Calculated properties

## bare Ru(0001), C atom (in C3H9Si; bonded to 3 H and Si, and to Ru of the surface; one of 2 alike) of the adsorbed product of the step SiMe3(NMe2) → SiMe3* + NMe2*, coverage 0.99 per nm²
r2SCAN on r2SCAN+rVV10 geometries results
remark: the product may have lower forms
ground-state partial charge on C from Bader analysis: -0.79 e
final-state Bader charge of C, including the core-hole charge: -1.39 e
change in adsorbate Bader electron population from the ground state to the core-hole state (overestimates electron transfer): 0.64

## 4H-SiC, pair made of silicon-site germanium and silicon-site phosphorus (GeSi–PSi), 4H polytype, charge +1, on the Si site with 4 C at 1.89 to 1.90 Å and the Si site with 4 C at 1.88 to 1.89 Å
DFT-r2SCAN results
q_Bader(C) for one atom 1.1 Å from the defect center: -2.26 e
average Bader charge of 2 C atoms 2.4 Å from the defect center: -2.50 e
average Bader charge of 2 C atoms 2.5 Å from the defect center: -2.46 e
average Bader charge of 2 Si atoms 2.7 Å from the defect center: 2.78 e
q_Bader(C) for one atom 3.2 Å from the defect center: -2.52 e
q_Bader(C) for one atom 3.3 Å from the defect center: -2.45 e